First-principles data

optB88-vdW//r2SCAN+rVV10 gives MoOCl4 adsorbed on a full inhibitor layer of butanethiol (bound by BuSH → C4H9S* + ½ H2; 6.1 per nm²), less one molecule per cell, on clean W(110) (1.48 nm² of surface per supercell) (remark: not checked against measurements; the reference layer relaxed to a lower form) a molecular adsorption energy, E(surface + molecule) − E(surface) − E(molecule) of -3.61 eV.

transition-state theory on rev-vdW-DF2//r2SCAN+rVV10 predicts that the reaction CCTBA → Co2(CO)5(C6H10)* + CO (CCTBA = dicobalt hexacarbonyl tert-butylacetylene) on methylated a-SiO2 (SiOCH model) with 2.8 Si-CH3 and 1.4 OH per nm² (10 Pa gas pressure, 1.45 nm² cell) (remark: this method missed its lab check on sticking probabilities; from a constrained structure, not a true saddle; one patch of a glass that a learned potential made; the slab may have a lower form; with estimated vibrations) has an Arrhenius activation energy of the reaction from the adsorbed state at 250 °C of 1.52 eV, a base-10 logarithm of the unimolecular rate constant from the adsorbed state in s⁻¹ at 250 °C of -3.3 and a log10 of the reaction probability per impingement at T = 250 °C of -16.5.

RPBE//r2SCAN+rVV10 gives the reaction Mn(EtCp)2 → C14H17Mn* + H* (by C-H scission; Mn(EtCp)2 = bis(ethylcyclopentadienyl)manganese) on clean Ru(0001) (1.01 nm² of surface per supercell) (remark: not checked against measurements; other bonds change too; the gas's spin state is unsure) an E(adsorbed products) − E(separated reactants), with the surface annealed of -1.25 eV.

r2SCAN+rVV10 predicts that the reaction Ru(tmm)(CO)3 → RuC7H6O3* (in which the surface's O-H bond parts; Ru(tmm)(CO)3 = tricarbonyl(trimethylenemethane)ruthenium) at a full inhibitor layer of (dimethylamino)trimethylsilane (bound by SiMe3(NMe2) + H* → SiC3H9* + C2H7N; 3.1 per nm²), less one molecule per cell, on HfO2(-111) (monoclinic, hydroxylated, terminal OH 2.3/nm², bridging OH 2.3/nm²) (1.31 nm² of surface per supercell) (remark: the reference layer relaxed to a lower form) has a dTS(C–O), reacting atoms of 1.98 angstrom and a dTS(O–H), reacting atoms of 3.14 angstrom.

optB88-vdW//r2SCAN+rVV10 gives the reaction Zr(NMe2)4 → Zr(NMe2)4* (between the inhibitors; Zr(NMe2)4 = tetrakis(dimethylamido)zirconium) at a full inhibitor layer of butanethiol (bound by BuSH + OH* → C4H9S* + H2O; 3.0 per nm²), less one molecule per cell, on hydroxylated monoclinic ZrO2(-111), with 4.5 bridging OH per nm² (1.33 nm² cell) (remark: not checked against measurements; a lower path may exist; the top may be a constrained point on the way into the layer) an apparent barrier (transition state vs. separated reactants) of -0.99 eV and an activation energy from the adsorbed state of 0.63 eV.

r2SCAN+rVV10 gives the reaction Mo(CO)6 → Mo(CO)6* (between the inhibitors) at a full inhibitor layer of iodoethane (bound by EtI → C2H5* + I*; 2.6 per nm²) on clean Mo(110) (1.54 nm² of surface per supercell) (remark: not checked against measurements; the inhibitors move aside, over an unknown barrier; the top is only an upper limit; the top may be a constrained point on the way into the layer) an apparent barrier (transition state vs. separated reactants) of -0.33 eV and an activation energy from the adsorbed state of 0.23 eV.

transition-state theory on optB88-vdW//r2SCAN+rVV10 gives the reaction Hf(NEtMe)4 → Hf(NEtMe)3* + NEtMe* (Hf(NEtMe)4 = tetrakis(ethylmethylamido)hafnium) on clean Co(0001) (10 Pa gas pressure, 1.47 nm² cell) (remark: r2SCAN+rVV10 missed its lab check on sticking probabilities; crowded by its periodic images; from a constrained structure, not a true saddle; with estimated vibrations) a log10 of the net rate per site in s⁻¹ at 150 °C, for this reaction in the absence of competing ones of 4.1, a log10 of the net rate per site in s⁻¹ at 250 °C, for this reaction in the absence of competing ones of 4.1, a log10 of the net rate per site in s⁻¹ at 350 °C, for this reaction in the absence of competing ones of 4.0 and a log10 of the net rate per site in s⁻¹ at 450 °C, for this reaction in the absence of competing ones of 1.8.

r2SCAN+rVV10 predicts that the reaction Hf(OiPr)4 → Hf(OiPr)3* + OiPr* (Hf(OiPr)4 = tetraisopropoxohafnium) at a full inhibitor layer of acetic acid (bound by AcOH → C2H3O2* + ½ H2; 6.7 per nm²) on bare Cu(111) (1.48 nm² cell) (remark: not checked against measurements; a product has no bond to the surface, and might desorb; a surface atom is drawn up, over an unknown barrier; the inhibitors move aside, over an unknown barrier) has a reaction energy with the products still adsorbed, referenced to the separated reactants of 0.79 eV.